With DFT-r2SCAN, we obtain for Ge substituting for Al at the (112)[1-10] symmetric tilt grain boundary in θ-CuAl2 (substituting for Al 3.5 Å from the boundary plane, one solute atom per 0.83 nm²) (remark: not checked against measurements) a bulk-to-segregation-site energy difference for the solute, substitutional in bulk CuAl₂ as reference (negative = exothermic segregation) of 0.04 eV.

Calculations on Sn substituting for Cu at the coincidence interface of Al-terminated θ-CuAl2(001) with two sheets of graphene (one solute atom per 1.08 nm², matched at 3:20 surface cells, rotated by 15°, graphene strained by 3.5% and -0.4%) with RPBE+D4 (remark: not checked against measurements; an idealized interface, with no sites tried inside the graphene; its dispersion energy is unsure; its electronic state is unsure) yield a min E_seg vs. substitutional solute in bulk CuAl₂ (E_seg < 0: segregation favored) of -1.26 eV.